Task: estimate the r²SCAN result for NiGe2 (Fm-3m).
Answer: elastic stiffness coefficient c<sub>44</sub> 38.66 GPa, Poisson's ratio ν<sub>H</sub> in the Hill approximation 0.365, longitudinal acoustic velocity (polycrystalline average) 4.821 km s⁻¹, polycrystalline shear wave velocity 2.222 km s⁻¹ and elastic Debye temperature θ<sub>D</sub> 300.3 K

Task: estimate the PBEsol+U result for zircon-type LuVO4 (I41/amd).
Answer: calculated minimum direct energy gap 3.041 eV
Experimentally, it has a band gap of 3.8 eV (single crystal).

Q: What does TM give for Sc<sub>4</sub>RuCo (I422) (under an applied pressure of 4 GPa)?
A: The mean density of states in a window of roughly ±0.2 eV centred on E<sub>F</sub> is 0.958 states/eV per atom.

Q: What does r2SCANh give for alpha-magnesium pyrovanadate (P2<sub>1</sub>/c) (uniaxial strain ε = -2% along [010])?
A: The calculated minimum direct energy gap is 4.551 eV, the total energy per atom referenced to zero strain is 2.178 meV/atom and the σ (uniaxial, tension positive) is -2.990 GPa.

Task: estimate the HSE06 result for SnSi<sub>4</sub> (I-4m2) ((001) in-plane biaxial strain of -2%).
Answer: calculated band gap E<sub>g</sub> 0.71 eV

Task: estimate the rev-vdW-DF2 result for L12 YPt<sub>3</sub>.
Answer: mean density of states in a window of roughly ±0.2 eV centred on E<sub>F</sub> 0.744 states/eV per atom and ⟨v<sub>F</sub>⟩ 3.936 10⁵ m/s

Task: estimate the HSE06 result for Ge<sub>2</sub>Sn<sub>3</sub>ZnO<sub>6</sub> (P4mm).
Answer: CBM effective mass 0.38 m_e

Task: estimate the r²SCAN result for Lu4Pd5In (P4/mmm) (on the lattice of Sc4Pd5In).
Answer: compression modulus 166 GPa